Calculated properties

InGaZnO₄ quenched into the amorphous state at 3 K ps⁻¹, O atom (bonded to 2 In, 1 Ga and 1 Zn; 3.61 Å from the defect) at interstitial H (charge -1; as a hydroxyl; nearest metals Ga at 2.2 Å, In at 2.5 Å, Zn at 2.6 Å, Ga at 2.7 Å and Ga at 2.8 Å)
functional: r2SCAN meta-GGA
remark: not checked against measurements; a learned potential made the glass; it may ionize in a larger cell; metals trap two of the electrons, and in HSE06 such forms are almost never as stable as charge +1; includes a lasting rearrangement of the glass; without the cell's charged background, about 0.2 eV higher per unit of positive charge; with the core hole its sign may differ
ΔE_B(O 1s, initial state) with respect to the pristine-film O average: -0.06 eV
O 1s BE shift (initial state only, same atom, defective minus pristine): -0.20 eV

V_O in amorphous In-Ga-Zn-O (In:Ga:Zn = 1:1:2 at. ratio), sample #3, 162 atoms
functional: HSE06 + transition-state theory with r2SCAN prefactors
remark: a learned potential made the glass; not checked against measurements
log10 of the defect diffusivity in cm²/s, charge +2, 100 °C: -20.6
log10 of the defect diffusivity in cm²/s, charge +2, 200 °C: -16.2
log10 of the defect diffusivity in cm²/s, charge +2, 300 °C: -13.3
log10 of the defect diffusivity in cm²/s, charge +2, 400 °C: -11.4